La2O6SnSr [P21/c, No. 14], (001) surface plane, slab thickness = 6.0 Å by MACE-MPA-0 (machine-learned potential) → surface energy σ 0.78 J m⁻²
Ru3Sc4Si [P4/mmm, No. 123], (110) surface plane, slab thickness = 9.1 Å by r2SCAN → surface energy σ 1.91 J m⁻²
InGaAl2P4 [I-42m], (100) surface, 13.9 Å film by LDA (remark: doubtful: it includes the strain energy of another functional's geometry) → surface energy σ 1.28 J m⁻²
L21 AlPd2Sc, (110) surface plane, slab thickness = 6.7 Å by PET-MAD-S 1.6 (machine-learned potential) → surface energy σ 1.38 J m⁻²
Co2Fe2Ni [I4mm, No. 107], (110) surface plane, slab thickness = 5.2 Å by r2SCAN → surface energy σ 2.45 J m⁻²
C2NTe3Y6 [C2/m, No. 12], (010) surface plane, slab thickness = 5.6 Å by r2SCAN+SOC (remark: doubtful: it includes the strain energy of another functional's geometry) → surface energy σ 1.36 J m⁻²
Ca2MgRh2 [P4/mbm, No. 127], (100) surface plane, slab thickness = 10.4 Å by r2SCAN → surface energy σ 1.14 J m⁻²
Au3InSn [Pmmn, No. 59], (100) surface plane, slab thickness = 3.7 Å by r2SCAN → surface energy σ 0.58 J m⁻²
Co4Ni [Immm, No. 71], (001) surface plane, slab thickness = 18.3 Å by PBEsol → surface energy σ 2.97 J m⁻²
SrNiSi [P213], (001) surface, 9.4 Å film by SevenNet-0 (machine-learned potential) → surface energy σ 0.86 J m⁻²
HfN2OZr [I4mm, No. 107], (100) surface plane, slab thickness = 6.0 Å by TM (remark: doubtful: it includes the strain energy of another functional's geometry) → surface energy σ 1.25 J m⁻²
SScSe [P-1, No. 2], (110) surface plane, slab thickness = 11.5 Å by r2SCAN → surface energy σ 0.65 J m⁻²
Ga [Cmcm], (010) surface, 8.0 Å film by HSE06 (remark: doubtful: it includes the strain energy of another functional's geometry) → surface energy σ 0.65 J m⁻² [expt.: Ga (Cmce): mean surface energy 0.767 J/m² (283 to 293 K)]
FrInO2 [I-42d, No. 122], (110) surface plane, slab thickness = 15.7 Å by r2SCAN+rVV10 → surface energy σ 0.92 J m⁻²
Ga2LaNi2Sc [P-3m1, No. 164], (11-20) surface plane, slab thickness = 8.5 Å by SG4 (remark: doubtful: it includes the strain energy of another functional's geometry) → surface energy σ 1.55 J m⁻²
Ni6Zn2C [Fm-3m], (111) surface, 16.6 Å film by HSE06 (remark: doubtful: it includes the strain energy of another functional's geometry) → surface energy σ 2.09 J m⁻²
TiW6 [R-3], (11-20) surface, 5.9 Å film by optB88-vdW (remark: doubtful: it includes the strain energy of another functional's geometry) → surface energy σ 3.71 J m⁻²
V3Cr3Ge2 [R32], (10-10) surface, 3.8 Å film by r2SCAN → surface energy σ 2.53 J m⁻²
IrKS2 [R-3m, No. 166], (11-20) surface plane, slab thickness = 3.7 Å by PBEsol → surface energy σ 0.74 J m⁻²
Ca3Cu4Sr [P3m1, No. 156], (11-20) surface plane, slab thickness = 10.4 Å by HSE06 (remark: doubtful: it includes the strain energy of another functional's geometry) → surface energy σ 0.67 J m⁻²
NbNiPZr [P21/m, No. 11], (010) surface plane, slab thickness = 5.3 Å by TM (remark: doubtful: it includes the strain energy of another functional's geometry) → surface energy σ 2.63 J m⁻²
Al2Ga2NP3 [R3m, No. 160], (11-20) surface plane, slab thickness = 9.2 Å by r2SCAN+D3(BJ) → surface energy σ 0.70 J m⁻²
RuCo2PtAl4 [R-3m], (11-20) surface, 10.3 Å film by PBEsol → surface energy σ 2.11 J m⁻²
Ir2Sn2Zn [P-3m1, No. 164], (11-20) surface plane, slab thickness = 8.7 Å by PBEsol → surface energy σ 1.24 J m⁻²
TaSn2 [Fddd], (010) surface, 9.8 Å film by r2SCAN → surface energy σ 1.27 J m⁻²
AgAl6Cu2Ni [P3m1, No. 156], (11-20) surface plane, slab thickness = 8.3 Å by PET-OMat-S (machine-learned potential) → surface energy σ 1.07 J m⁻²
AuNiSn2 [Pmmn, No. 59], (100) surface plane, slab thickness = 7.7 Å by HSE03 (remark: doubtful: it includes the strain energy of another functional's geometry) → surface energy σ 0.70 J m⁻²
Ge2LaRu2 [I4/mmm, No. 139], (100) surface plane, slab thickness = 8.5 Å by WC (remark: doubtful: it includes the strain energy of another functional's geometry) → surface energy σ 2.00 J m⁻²
BaCuZn2 [R-3m, No. 166], (11-20) surface plane, slab thickness = 6.4 Å by SOGGA (remark: doubtful: it includes the strain energy of another functional's geometry) → surface energy σ 0.88 J m⁻²
MgNi4Sc5 [P4/mmm, No. 123], (110) surface plane, slab thickness = 8.9 Å by HSE06 (remark: doubtful: it includes the strain energy of another functional's geometry) → surface energy σ 1.26 J m⁻²
MoRu7 [P-6m2, No. 187], (11-20) surface plane, slab thickness = 6.8 Å by PET-MAD-S 1.6 (machine-learned potential) → surface energy σ 3.33 J m⁻²
InTi [Pmma, No. 51], (110) surface plane, slab thickness = 10.2 Å by PBEsol → surface energy σ 1.46 J m⁻²